Computed values

one added water molecule (whole or as two hydroxyls) in amorphous In-Ga oxide (In:Ga = 3:1), at a site beside a void where it rests at charge 0 as two hydroxyls, with O bonded to Ga at 1.97 Å, In at 2.23 Å, In at 2.63 Å, and O bonded to Ga at 1.91 Å, In at 2.28 Å, Fermi level at the conduction band minimum, against water vapour / HISS (remark: a learned potential made the glass; not checked against measurements, and a related check on crystals missed; without dispersion; one site in one model) / formation energy (charge 0) -1.16 eV
Si-Si bond cleavage in SiH2(OH)-SiF3 (a cluster model of silicon) by HF in aqueous solution, 3 additional explicit water molecules, 1 M etchant, associative mechanism / DLPNO-CCSD(T)/CBS//B3LYP-D4 plus ωB97M-V/SMD solvation (remark: this method missed its lab check) / Gibbs energy of the reactant complex relative to the separated reactants (25 °C) 24.4 kJ/mol / Gibbs energy of the first transition state relative to the separated reactants (Si-F forms and 2 H transfers, 25 °C) 48.9 kJ/mol / Gibbs energy of the first intermediate relative to the separated reactants (adduct, 25 °C) 28.8 kJ/mol / Gibbs energy of the second transition state relative to the separated reactants (Si-Si breaks, 25 °C) 50.2 kJ/mol / Gibbs energy of the second intermediate relative to the separated reactants (with the bond broken and a new group on the center, 25 °C) 38.6 kJ/mol / Gibbs energy of the third transition state relative to the separated reactants (Si-O forms and H transfer, 25 °C) 30.5 kJ/mol
amorphous In-Ga-Zn oxide (In:Ga:Zn = 1:1:4), In atom (bonded to 5 O at 2.05 to 2.15 Å), defect-free, quenched sample 1 / DFT-r2SCAN (remark: such values missed their lab check, which had only other elements; a learned potential made the glass) / quadrupole coupling C_Q of ¹¹⁵In 209 MHz / field-gradient asymmetry η 0.15
adsorbate-free Pt(111), reaction RuCp2 → C10H9Ru* + H* (dissociative adsorption), 1.07 nm² surface cell / r2SCAN+rVV10 (remark: not checked against measurements; its electronic state is in doubt) / adsorption energy before reaction (negative if bound) -1.06 eV / reaction energy (from the separated reactants to the product) -1.46 eV / reaction energy (from the separated reactants to the product, at the best site found) -1.77 eV
isolated neutral He–Kr diatomic system, head-on approach along the lowest potential curve found, at the stated c.m. energy / scalar-relativistic LDA (remark: the same calculation in r2SCAN missed its lab check on noble gases' repulsion below 80 eV) / distance of closest approach (at 1 eV) 1.932 Å / distance of closest approach (at 3 eV) 1.639 Å / distance of closest approach (at 10 eV) 1.283 Å / distance of closest approach (at 30 eV) 0.936 Å / distance of closest approach (at 100 eV) 0.629 Å / distance of closest approach (at 300 eV) 0.4188 Å
zinc-blende GaAs (F-43m), Ni on Ga's site, net spin 2 μB at charge -1 and 1 μB at charge -2 / HISS (remark: this method missed its lab check) / transition level above valence band (-1/-2) 1.41 eV / transition level below conduction band (-1/-2) 0.31 eV; vs lab value: GaAs (F-43m): defect level above the valence band 1.03 eV (for Ni, 202 K, second acceptor level, substitutional, ODLTS photoionization), defect level below the conduction band 0.4 eV (for Ni, 0 K, second acceptor level, substitutional, DLTS)
Co at the Cu/TiN coincidence phase boundary with (111) planes facing each other and Ti-terminated TiN, areal solute density 1/0.66 nm⁻², commensurate 4:3 surface cells, θ = 30°, ε(TiN) = -2.4%, -2.4% / DFT-PBEsol (remark: the same calculation in r2SCAN missed its lab check; an idealized interface, with no sites tried inside the TiN; the conductor would break within itself first) / Rice-Wang change in the work of separation per solute atom (negative if embrittling) (solute on the Cu fracture surface) 0.51 eV
substrate-free HfO2 film 6 cation layers thick, cut parallel to the (-111) plane of the monoclinic P21/c crystal, 2 substitutional Gd (Hf site, central layers) and 1 V_O per 44 Å² supercell, clean slab / r2SCAN+rVV10 (remark: not checked against measurements; the k-mesh can miss a band edge; 4f levels left out) / ionisation energy (face with the higher vacuum level) 6.86 eV / ionisation energy (face with the lower vacuum level) 6.28 eV / electron affinity (face with the higher vacuum level) 3.36 eV / electron affinity (face with the lower vacuum level) 2.79 eV / calculated band gap (counting any surface states) 3.50 eV
cubic O3Y2, nearest-neighbor V(Y)–Al(Y) pair, charge -3, C1 symmetry, atom: the defect's Al, with 4 O as neighbours / DFT-r2SCAN / on-site force constant (stiffest axis, with all other atoms held) 26.3 eV/Å² / on-site force constant (middle axis, with all other atoms held) 20.0 eV/Å² / on-site force constant (softest axis, with all other atoms held) 15.1 eV/Å²
the gas-phase dissociative electron attachment e⁻ + GeH2(SiH3) → GeH2 + SiH3⁻ / ωB97M-V//ωB97X-D3(BJ) (remark: not checked against measurements) / thermochemical threshold energy at 0 K 0.57 eV
chlorinated monoclinic HfO2(-111), with 9.2 Cl per nm², reaction Hf* + 4 Cl* + 4 HI(g) → Hf vacancy + HfI4(g) + 4 HCl(g) at a top Hf atom (originally bonded to 4 O and 3 Cl), 1.31 nm² cell / ωB97M-V//r2SCAN+rVV10 (remark: r2SCAN+rVV10 missed its lab check on which materials etch; includes the strain of a crowded layer; may include a rearrangement of the surface) / overall reaction energy per atom removed 2.38 eV
gas-phase dissociative ionization e⁻ + FeCp(SiH3)(CO) → Fe(SiH3)(CO)⁺ + Cp + 2 e⁻ / PBE0-D3(BJ)//ωB97X-D3(BJ) (remark: not checked against measurements; a ground state's spin is unsure) / thermochemical threshold energy at 0 K 10.76 eV
fluorine substituting for oxygen in amorphous InGaZnO4 with a low density of 4.75 g/cm³, oxygen site, original nearest neighbors: Ga 1.86 Å, Zn 1.96 Å, Zn 2.00 Å, Zn 2.07 Å / DFT-HSE06 (remark: a learned potential made the glass; not checked against measurements; one site in one model) / transition level below conduction band (+1/-1) -0.41 eV
Si(111) with a monolayer of F (one on each outermost Si atom), etch step (*Si)3SiF + HCl(g) → (*Si)2SiClF + *SiH (HCl breaking the Si-Si back bond), 1.15 nm² surface cell / rev-vdW-DF2//r2SCAN+rVV10 (remark: r2SCAN+rVV10 missed its lab check on barriers) / activation barrier (from the adsorbed state) 1.68 eV / transition-state energy (relative to the separated reactants) 1.59 eV / reverse barrier 1.68 eV / overall barrier (largest rise from any state to a later one) 1.68 eV
Ag in place of one Al atom 4.0 Å below the Al-terminated Al3Ti(110) surface / r2SCAN+rVV10 on rescaled rev-vdW-DF2 geometries (remark: the same calculation in rev-vdW-DF2 missed its lab check on pure metals) / substitution energy (Ag taken from solid Ag, Al returned to solid Al) 1.61 eV
reaction of the OH⁻ anion with Si(OH)3–OSi(OH)3 (model compound for SiO2) that cleaves the Si–O linkage in water, 6 additional explicit water molecules, 1 M etchant, associative mechanism / ωB97M-V/SMD//B3LYP-D4 (remark: this method missed its lab check) / gas-phase electronic part of the Gibbs energy barrier at 25 °C 87.0 kJ/mol / continuum solvation part of the Gibbs energy barrier at 25 °C -34.3 kJ/mol / zero-point part of the Gibbs energy barrier at 25 °C 1.3 kJ/mol / thermal enthalpy part of the Gibbs energy barrier at 25 °C -2.7 kJ/mol / entropic (-TΔS) part of the Gibbs energy barrier at 25 °C 7.0 kJ/mol
vanadium on Mo's site beside a vacancy of Se in free-standing monolayer 2H-MoSe2 / rev-vdW-DF2 (remark: not checked against measurements) / binding energy (positive if they attract) (between neutral defects) 0.12 eV
zinc-blende GeSi, Fe(i), an ordered alloy, charge 0, spin 1, about Td symmetry, nucleus: Ge with 4 Si at 2.39 to 2.42 Å and 1 Fe at 2.80 Å, 2.8 Å from the atom with the most spin, mean of 6 alike / DFT-HSE06 (remark: the isotropic part lacks core polarization) / principal ⁷³Ge hyperfine value (smallest in size) -3.76 MHz / principal ⁷³Ge hyperfine value (middle in size) -5.13 MHz / principal ⁷³Ge hyperfine value (largest in size) -5.34 MHz
surface reaction Al(CH3CH(CH2)CH3)Br2(ads) → Al(CH3CH(CH2)CH3)Br(ads) + Br(ads) on Al-terminated γ-TiAl(110) / optB88-vdW//rev-vdW-DF2 (remark: this method puts whole depositions too far uphill) / reaction energy (each species adsorbed separately) 0.13 eV
isolated neutral Ga–W diatomic system, most stable electronic state found, E = 0 for the dissociated atoms / scalar-relativistic PBE0 (remark: not checked against measurements) / interaction energy (0.8 Å apart) 453.4 eV / interaction energy (0.9 Å apart) 274.1 eV
CH3O(a) → HCHO(a) + H(a) on the Rh(111) facet / harmonic transition-state theory on r2SCAN+rVV10//rev-vdW-DF2 (remark: the same calculation in rev-vdW-DF2 missed its lab check on barriers; the slab's lower magnetic state isn't used) / log10 of the forward rate constant in s⁻¹ (200 °C) 8.2 / log10 of the forward rate constant in s⁻¹ (300 °C) 9.0 / log10 of the forward rate constant in s⁻¹ (400 °C) 9.5 / log10 of the backward rate constant in s⁻¹ (300 °C, per site at unit coverages) 6.6
a-In–Ga–Zn–O with cation ratio In:Ga:Zn = 5:1:6, O atom (neighbours Zn at 1.95 Å (which has 4 O), Zn at 1.96 Å (4 O), Zn at 1.98 Å (4 O), In at 2.30 Å (5 O)), pristine structure from quench run 4 / HSE06 ΔSCF on r2SCAN geometries (remark: not checked against measurements; a learned potential made the glass) / core-level O 1s binding-energy shift (relative to its element's mean in the defect-free film) 0.29 eV
CaZrO3 crystallized in a perovskite lattice, (110)-oriented film under 0% biaxial strain, space group P-1, pseudocubic setting with a ≤ b / DFT-PBEsol (remark: the same calculation in r2SCAN+rVV10 missed its lab check; r2SCAN+rVV10 missed a lab check of how strain shifts anatase's soft mode) / soft-mode frequency along a 77 cm-1 / soft-mode frequency along b 170 cm-1 / soft-mode frequency along c 170 cm-1 / soft-mode share of the ionic permittivity along a 0.70 / soft-mode share of the ionic permittivity along b 0.14 / soft-mode share of the ionic permittivity along c 0.14
Re(0001) with 3.8 Cl per nm² on its terrace, etch step *ReCl + *Cl → ReCl2(g) (the Re is an adatom, and takes Cl from the terrace), 1.05 nm² cell / rev-vdW-DF2//r2SCAN+rVV10 (remark: not checked against measurements; a higher saddle may lie on the way) / activation barrier 0.59 eV / reverse barrier (from the adsorbed products) 0.60 eV
inward diffusion of B at the Si-terminated C54-TiSi2(111) surface, axes a < b < c, 1.5 B atoms/nm², from its most stable site up to 2.15 Å deep to that 2.15 to 4.3 Å deep / rev-vdW-DF2 + harmonic transition-state theory (remark: not checked against measurements; the clean surface is partly reconstructed) / log10 of the rate constant in s⁻¹ (200 °C) -1.8 / log10 of the rate constant in s⁻¹ (300 °C) 0.8 / log10 of the rate constant in s⁻¹ (400 °C) 2.6
HfO4Zr (Pc), nearest-neighbor H(i)–V(Zr) pair, defect with net charge -3 in the polar orthorhombic polymorph, (001) planes occupied alternately by hafnium and zirconium / DFT-r2SCAN (remark: such values missed their lab check, which had only other elements; the frozen core may make Hf's shifts 10 to 20% too large) / initial-state Hf 4f binding-energy shift from the perfect crystal (one atom 3.2 Å from the defect's centre) -0.27 eV / initial-state Hf 4f binding-energy shift from the perfect crystal (one atom 3.4 Å from the defect's centre) -0.59 eV / initial-state Hf 4f binding-energy shift from the perfect crystal (one atom 3.7 Å from the defect's centre) -0.72 eV / initial-state Hf 4f binding-energy shift from the perfect crystal (one atom 3.8 Å from the defect's centre) -0.53 eV
amorphous In-Zn mixed oxide with a molar In-to-Zn ratio of 5:1, In atom (bonded to 6 O at 2.12 to 2.53 Å), pristine structure from quench run 1 / LAK on r2SCAN geometries (remark: such values missed their lab check, which had only other elements; a learned potential made the glass) / quadrupole coupling C_Q of ¹¹⁵In 271 MHz
a free-standing (110) film of 4 cation layers cut from rutile (P42/mnm) SnO2, 2×1 cell, with 2 × (O replaced by NH) on each face per 43 Å² cell / r2SCAN on r2SCAN+rVV10 geometries (remark: not checked against measurements; sensitive to the arrangement of H) / magnitude of the difference between its faces' vacuum levels 0.00 eV
bare molybdenum(110), inhibitor layer of tris(dimethylamino)(methyl)silane (bound by SiMe(NMe2)3 → SiC5H15N2* + C2H6N*), 1.54 nm² supercell / r2SCAN+rVV10 (remark: this method missed its lab check on layers' densities and losses) / saturation coverage (until sites run out or further molecules gain over 1.7 eV less than the first) 1.3 molecules per nm²
zinc-blende AsB, As(B), charge 0, atom: As with 4 As at 2.40 to 2.43 Å, part of the defect / PBEsol ΔSCF on r2SCAN geometries (remark: such values missed their lab check) / core-level As 3d binding-energy shift (relative to the perfect crystal) -0.28 eV
the reaction SiCl3N(CH3)2* → N(CH3)2* + SiCl3* on Si-terminated PtSi(011) (axes b < a < c) / r2SCAN+rVV10//rev-vdW-DF2 (remark: the same calculation in rev-vdW-DF2 missed its lab check) / activation barrier from the adsorbed reactant 0.68 eV / energy of the transition state relative to the gas-phase reactant -0.45 eV
α-cristobalite SiO2(101) with a surface NH2 density of 4.9 nm⁻², band of the antisymmetric C-H stretch of CH3 bonded to N (the lower in wavenumber of 2 such; 3 modes per cell) at the reacting site after the step N-H* + Hf(NEtMe)4 → N-Hf(NEtMe)3* + HNEtMe, cell area 1.6 nm² / DFT-PBEsol (remark: one of several forms of this termination; the product may have lower forms) / mean length of the stretching bonds 1.112 Å